Computed values

With PBEsol, we obtain for TiNH (P4/nmm) a density of electronic states g(E) within roughly 0.4 eV on either side of the Fermi level of 0.254 states/eV per atom.
Calculations on Pt3CuAl2 (P4/mmm) with r²SCAN+SOC yield a density of electronic states g(E) within roughly 0.4 eV on either side of the Fermi level of 0.292 states/eV per atom.